{"formula": "LaF3(0001)", "case": "top La atom (originally bonded to 9 F) carrying 1 Cl (the surface has 1 F fewer), 1.33 nm² cell", "xc": "r2SCAN+rVV10", "QTAIM charge of the La atom [e]": 2.37, "outward atomic displacement of La [Å]": 0.01, "length of the shortest bond between La and a surface atom [Å]": 2.42, "remaining surface coordination of the La atom, ligands excluded": 8}